Calculated properties

With harmonic transition-state theory on rev-vdW-DF2, we obtain for the reaction cyclo[CH(SiH)CHCHCHCH]* → cyclo[CH(Si)CHCHCHCH]* + H* on Si-terminated ZrSi2(021) (axes c < a < b) (remark: this method missed its lab check on barriers; the barrier may be too low, as DFT didn't follow the whole path) a log10(kf/s⁻¹) at 200 °C of 10.8, a log10(kf/s⁻¹) at 300 °C of 11.5, a log10(kf/s⁻¹) at 400 °C of 12.1 and a log10 of the reverse reaction rate per site in s⁻¹ at unit coverages and 300 °C of 5.6. Calculations on TaNF* → TaF* + N* on ε-TaN(10-11) (N-terminated) with harmonic transition-state theory on r2SCAN+rVV10//rev-vdW-DF2 (remark: the same calculation in rev-vdW-DF2 missed its lab check on barriers; the saddle has no imaginary mode on a rigid slab) yield a log10(kf/s⁻¹) at 200 °C of -2.6, a log10(kf/s⁻¹) at 300 °C of 0.1, a log10(kf/s⁻¹) at 400 °C of 2.0 and a log10 of the reverse reaction rate per site in s⁻¹ at unit coverages and 300 °C of 8.5. With harmonic transition-state theory on rev-vdW-DF2, we obtain for the reaction CH3* → CH2* + H* on Al-terminated RuAl(100) precovered with 7.4 CH3 per nm² (periodic surface cell of 1.07 square nanometres) (remark: this method missed its lab check on clean surfaces' barriers; the layer rearranges into a higher form than its reference, and a lower one may exist) a log10(kf/s⁻¹) at 200 °C of -1.4, a log10(kf/s⁻¹) at 300 °C of 1.1 and a log10(kf/s⁻¹) at 400 °C of 2.9. With harmonic transition-state theory on optB88-vdW//rev-vdW-DF2, we obtain for dissociation of adsorbed cyclo[C(CC)CHCH(O)CHCHCH] into cyclo[C(CC)CCH(O)CHCHCH]* and H* on Mo(111) (remark: the same calculation in rev-vdW-DF2 missed its lab check on barriers) a log10(kf/s⁻¹) at 200 °C of 6.5, a log10(kf/s⁻¹) at 300 °C of 7.6, a log10(kf/s⁻¹) at 400 °C of 8.4 and a log10 of the reverse reaction rate per site in s⁻¹ at unit coverages and 300 °C of 3.9. Calculations on the reaction H2* → 2 H* on Al-terminated θ-CuAl2(001) precovered with 15.7 Al per nm² (periodic surface cell of 1.46 square nanometres) with harmonic transition-state theory on RPBE//rev-vdW-DF2 (remark: a stray imaginary mode, so a lower structure may lie near; the surface itself rearranges) yield a log10(kf/s⁻¹) at 200 °C of 2.0, a log10(kf/s⁻¹) at 300 °C of 3.2 and a log10(kf/s⁻¹) at 400 °C of 4.1. With harmonic transition-state theory on rev-vdW-DF2, we obtain for the dissociation step Al(C5H7O2)* → Al* + C5H7O2* (C5H7O2 = acetylacetonate) on Ru(0001) (acac: acetylacetonate) (remark: this method missed its lab check on barriers; DFT didn't follow the whole path) a log10(kf/s⁻¹) at 200 °C of 0.4, a log10(kf/s⁻¹) at 300 °C of 2.7, a log10(kf/s⁻¹) at 400 °C of 4.2 and a log10 of the reverse reaction rate per site in s⁻¹ at unit coverages and 300 °C of 10.0. Calculations on the reaction C2H6* → C2H5* + H* on Al-terminated Al3Ti(110) with harmonic transition-state theory on rev-vdW-DF2 (remark: this method missed its lab check on barriers) yield a log10(kf/s⁻¹) at 200 °C of -4.0, a log10(kf/s⁻¹) at 300 °C of -1.4, a log10(kf/s⁻¹) at 400 °C of 0.5, a log10 of the reverse reaction rate per site in s⁻¹ at unit coverages and 300 °C of 3.9 and a log10 of the reaction probability per incident gas molecule at 300 °C of -13.5. With harmonic transition-state theory on optB88-vdW//rev-vdW-DF2, we obtain for the reaction chain-C6* → CCCCC* + C* on Si-terminated tetragonal WSi2(112) (chain-C6: a chain of bare carbon atoms) (remark: the same calculation in rev-vdW-DF2 missed its lab check on barriers; the surface itself rearranges; only an estimate, as no saddle converged) a log10(kf/s⁻¹) at 200 °C of -4.6, a log10(kf/s⁻¹) at 300 °C of -1.4, a log10(kf/s⁻¹) at 400 °C of 0.9 and a log10 of the reverse reaction rate per site in s⁻¹ at unit coverages and 300 °C of 3.7. Calculations on loss of one F atom from adsorbed SiF₂I₂ to the surface, forming SiFI₂* and F*, on Si-terminated NiSi₂(111) with harmonic transition-state theory on r2SCAN+rVV10//rev-vdW-DF2 (remark: the same calculation in rev-vdW-DF2 missed its lab check on barriers; only an estimate, as no saddle converged) yield a log10(kf/s⁻¹) at 200 °C of 6.5, a log10(kf/s⁻¹) at 300 °C of 7.6, a log10(kf/s⁻¹) at 400 °C of 8.3, a log10 of the reverse reaction rate per site in s⁻¹ at unit coverages and 300 °C of -1.1 and a log10 of the reaction probability per incident gas molecule at 300 °C of -5.5. With harmonic transition-state theory on optB88-vdW//rev-vdW-DF2, we obtain for the reaction Si2* → 2 Si* on Al-terminated γ-TiAl(110) (remark: the same calculation in rev-vdW-DF2 missed its lab check on barriers; the saddle has no imaginary mode on a rigid slab) a log10(kf/s⁻¹) at 200 °C of 7.7, a log10(kf/s⁻¹) at 300 °C of 8.7, a log10(kf/s⁻¹) at 400 °C of 9.4 and a log10 of the reverse reaction rate per site in s⁻¹ at unit coverages and 300 °C of 12.2. Calculations on cleavage of hydrogen from surface-bound C₂H₅, with C₂H₄ and H both staying adsorbed, on C54-TiSi₂(111) terminated by silicon with harmonic transition-state theory on r2SCAN+rVV10//rev-vdW-DF2 (remark: the same calculation in rev-vdW-DF2 missed its lab check on barriers) yield a log10(kf/s⁻¹) at 200 °C of -1.9, a log10(kf/s⁻¹) at 300 °C of 0.6, a log10(kf/s⁻¹) at 400 °C of 2.3 and a log10 of the reverse reaction rate per site in s⁻¹ at unit coverages and 300 °C of 3.6. With harmonic transition-state theory on RPBE//rev-vdW-DF2, we obtain for the reaction N2H4* → 2 NH2* on Ir(111) precovered with 1.2 (MeCp) per nm² (periodic surface cell of 1.61 square nanometres) a log10(kf/s⁻¹) at 200 °C of 7.9, a log10(kf/s⁻¹) at 300 °C of 8.7, a log10(kf/s⁻¹) at 400 °C of 9.2 and a log10 of the reverse reaction rate per site in s⁻¹ at unit coverages and 300 °C of 1.9. With harmonic transition-state theory on rev-vdW-DF2, we obtain for the reaction Rh(CH2CHCHCH2)(Cp)* → Rh(CH2CHCCH2)(Cp)* + H* on Rh(211) precovered with 11.2 H per nm² (periodic surface cell of 1.78 square nanometres) (remark: this method missed its lab check on clean surfaces' barriers; may be too fast, as any rise to the separated fragments isn't counted) a log10(kf/s⁻¹) at 200 °C of 8.4, a log10(kf/s⁻¹) at 300 °C of 9.3, a log10(kf/s⁻¹) at 400 °C of 9.9 and a log10(reaction probability per collision from the gas) at 300 °C, site blocking by the layer ignored of 0.0. Calculations on the surface reaction SiH₂Cl₂* → SiH₂Cl* + Cl* on the Si-terminated IrSi(011) surface (axes b < a < c) with harmonic transition-state theory on r2SCAN+rVV10//rev-vdW-DF2 (remark: the same calculation in rev-vdW-DF2 missed its lab check on barriers; no saddle was found on the path; further bonds break past the saddle) yield a log10(kf/s⁻¹) at 200 °C of 12.9, a log10(kf/s⁻¹) at 300 °C of 13.0, a log10(kf/s⁻¹) at 400 °C of 13.1, a log10 of the reverse reaction rate per site in s⁻¹ at unit coverages and 300 °C of -4.1 and a log10 of the reaction probability per incident gas molecule at 300 °C of 0.0. With harmonic transition-state theory on optB88-vdW//rev-vdW-DF2, we obtain for the conversion of adsorbed Al(CH₃)₂Cl and adsorbed ScI₃ into adsorbed Al(CH₃)₂ClI and adsorbed ScI₂ on Al/Sc-terminated Al₃Sc(111) (remark: the same calculation in rev-vdW-DF2 missed its lab check on barriers; only an estimate, as no saddle converged) a log10 of the forward rate constant in s⁻¹ at 200 °C, per site at unit coverages of -2.5, a log10 of the forward rate constant in s⁻¹ at 300 °C, per site at unit coverages of 0.0, a log10 of the forward rate constant in s⁻¹ at 400 °C, per site at unit coverages of 1.8 and a log10 of the reverse reaction rate per site in s⁻¹ at unit coverages and 300 °C of 8.6. Calculations on Cl transfer from Al(CH₃CH(CH₂)CH₃)2Cl* to the Al/Ni-terminated NiAl(110) surface to give Al(CH₃CH(CH₂)CH₃)2* and Cl* with harmonic transition-state theory on r2SCAN+rVV10//rev-vdW-DF2 (remark: the same calculation in rev-vdW-DF2 missed its lab check on barriers; the saddle has no imaginary mode on a rigid slab) yield a log10(kf/s⁻¹) at 200 °C of 10.8, a log10(kf/s⁻¹) at 300 °C of 11.1, a log10(kf/s⁻¹) at 400 °C of 11.4, a log10 of the reverse reaction rate per site in s⁻¹ at unit coverages and 300 °C of 11.0 and a log10 of the reaction probability per incident gas molecule at 300 °C of 0.0.